{"compound": "Hf2Ta3Mo3C8", "space_group": "P1", "system": "neutral Mo vacancy (V_Mo) (site 1 of 3), 32-atom cell, from the pure elements", "method": "HSE06", "remark": "doubtful: it includes the strain energy of another functional's geometry", "defect formation energy [eV]": 3.31}